Calculated properties

At the r²SCAN level, Al4Fe2Mn in R-3m shows a magnetic moment of 0.0 μB/atom.
At the PBEsol level, AlCu5Co in I4mm shows a magnetic moment of 0.2 μB/atom.
According to LDA, AlCo2RuC in P4/mmm (remark: doubtful: the smearing may have much effect on the result) has a magnetic moment of 0.0 μB/atom.
According to LDA+SOC, PtCo4Fe in P6/mmm has a magnetic moment of 1.6 μB/atom.
At the WC level, IrFe6V in P4/mmm (remark: doubtful) shows a magnetic moment of 1.6 μB/atom.
At the r²SCAN level, Au5Cr in C2/m (ε = +2% along [001], all other strain components zero) shows a magnetic moment of 0.0 μB/atom.
According to OFR2, Pd5Pt2Fe2 in C2/m (ferromagnetic (010) planes stacked antiferromagnetically) has a magnetic moment of 0.0 μB/atom.
At the AM05 level, AlNi6Cr in P4/mmm (with the lattice vectors of CrNi6Sn) shows a magnetic moment of 0.2 μB/atom.
At the rVV10 level, V4TiSSe9 in P3m1 shows a magnetic moment of 0.2 μB/atom.
According to PBEsol, NiCo3Pd3 in I4mm has a magnetic moment of 1.0 μB/atom.
At the LDA level, AlB2-type PuB2 in P6/mmm (+1% uniaxial strain along [0001]) (remark: not the ground state) shows a magnetic moment of 1.1 μB/atom.
According to HSE06, sodium manganese dioxide in P2/c (ε = +1.5% along [001], all other strain components zero) has a magnetic moment of 0.0 μB/atom.